Simulation summary

Calculations on the reaction H2S(g) → SH* + H* (dissociative adsorption) at two neighbouring rebonded atoms at a step's foot (bare Si and bare Si) on otherwise H-covered Si(001)-2×1 with rebonded SB steps (4.73 nm² cell) with transition-state theory on RPBE//r2SCAN+rVV10 (remark: r2SCAN+rVV10 missed its lab check on barriers; a lower path may exist; the saddle may be that of another motion) yield a log10 of the reaction rate per free site in s⁻¹ from the gas at 1 Torr and 1000 °C of 3.8.